Simulation summary

compound	space group	case	theory	remark	solute–vacancy binding energy (positive = attractive) [eV]
TaN	P-6m2	Al migration by the vacancy mechanism, on Ta's site, paired with a vacancy of Ta	PBEsol on r2SCAN geometries	not checked against measurements; a structure wasn't relaxed in its final electronic state	0.45
RuAl (ruthenium monoaluminide)	Pm-3m	vacancy-assisted magnesium migration, on the Al sublattice, in a pair with one Al vacancy	r2SCAN	not checked against measurements; a structure wasn't relaxed in its final electronic state; the vacancy wasn't relaxed in its final electronic state	0.24
HfN (hafnium(III) nitride)	Fm-3m	vacancy-assisted sodium migration, on the Hf sublattice, in a pair with one Hf vacancy	PBEsol on r2SCAN geometries	not checked against measurements	0.01
ZrN	Fm-3m	Al migration by the vacancy mechanism, on N's site, paired with a vacancy of N	optB86b-vdW on r2SCAN geometries	not checked against measurements	0.24
RuTi	Pm-3m	vacancy-assisted molybdenum migration, on the Ti sublattice, in a pair with one Ti vacancy	RPBE on r2SCAN geometries	not checked against measurements	0.22
VN (vanadium(III) nitride)	P-6m2	vacancy-assisted copper migration, substituting for V, as a complex with a vacant V site	RPBE on r2SCAN geometries	not checked against measurements; a structure wasn't relaxed in its final electronic state	0.32
TiSi2	Fddd	Al migration by the vacancy mechanism, on Si's site, paired with a vacancy of Si, axes a < b < c	RPBE on r2SCAN geometries	not checked against measurements	0.04
TiN	Fm-3m	Mo migration by the vacancy mechanism, on Ti's site, paired with a vacancy of Ti	r2SCAN	not checked against measurements	0.13
Ti5Si3	P63/mcm	Cu migration by the vacancy mechanism, on Ti's site, paired with a vacancy of Ti	r2SCAN	not checked against measurements	0.11
Mo2N (dimolybdenum nitride)	I41/amd	vacancy-assisted gold migration, on the Mo sublattice, in a pair with one Mo vacancy	PBEsol on r2SCAN geometries	not checked against measurements; the host's order may not be its lowest; the perfect host can distort, which makes this less sure; may not be converged with the cell's size	0.83
Ta2N (tantalum heminitride)	P-31m	vacancy-assisted ruthenium migration, on the Ta sublattice, in a pair with one Ta vacancy	RPBE on r2SCAN geometries	not checked against measurements	0.57
Al3Sc (scandium trialuminide)	Pm-3m	vacancy-assisted silver migration, on the Al sublattice, in a pair with one Al vacancy	optB86b-vdW on r2SCAN geometries	not checked against measurements	-0.09